Simulation summary

## Mn1 Nb2 O9 Sr3 (P321), gap: HSE06, wavelength: 589, thickness: 500
r2SCAN+U with independent particles and HSE06's gap, at 589 nm results
index of refraction at λ = 589 nm (if hν is below the direct bandgap): 2.17
double refraction at 589 nm (if that is longer than the direct-gap wavelength): 0.032

## Fe1 H6 Sr2 (Fm-3m), gap: G0W0, wavelength: 589, thickness: 500
r2SCAN with independent particles and G0W0's gap, at 589 nm results
index of refraction at λ = 589 nm (if hν is below the direct bandgap): 2.03
double refraction at 589 nm (if that is longer than the direct-gap wavelength): 0.000

## (P4S4)(NH3)2 (P1), gap: HSE06, wavelength: 589, thickness: 500
r2SCAN+D4 with independent particles and HSE06's gap, at 589 nm results
index of refraction at λ = 589 nm (if hν is below the direct bandgap): 2.24
double refraction at 589 nm (if that is longer than the direct-gap wavelength): 0.087

## F2 Li1 Lu1 O1 (P21/c), gap: HSE06, wavelength: 589, thickness: 500
r2SCAN with independent particles and HSE06's gap, at 589 nm results
index of refraction at λ = 589 nm (if hν is below the direct bandgap): 1.67
double refraction at 589 nm (if that is longer than the direct-gap wavelength): 0.045

## ordered Sr0.5Ca0.5F2 (R-3m), gap: HSE06, wavelength: 589, thickness: 500
r2SCAN with independent particles and HSE06's gap, at 589 nm results
index of refraction at λ = 589 nm (if hν is below the direct bandgap): 1.47
double refraction at 589 nm (if that is longer than the direct-gap wavelength): 0.002

## Cs2 F6 K1 Mo1 (Fm-3m), gap: HSE06, wavelength: 589, thickness: 500
r2SCAN with independent particles and HSE06's gap, at 589 nm results
index of refraction at λ = 589 nm (if hν is below the direct bandgap): 1.54
double refraction at 589 nm (if that is longer than the direct-gap wavelength): 0.000

## Ba1 N9 P1 Si5 (Cm), gap: G0W0, wavelength: 589, thickness: 500
r2SCAN with independent particles and G0W0's gap, at 589 nm results
index of refraction at λ = 589 nm (if hν is below the direct bandgap): 1.98
double refraction at 589 nm (if that is longer than the direct-gap wavelength): 0.041

## KNH2 (P21/m), gap: G0W0, wavelength: 589, thickness: 500
r2SCAN with independent particles and G0W0's gap, at 589 nm results
index of refraction at λ = 589 nm (if hν is below the direct bandgap): 1.54
double refraction at 589 nm (if that is longer than the direct-gap wavelength): 0.069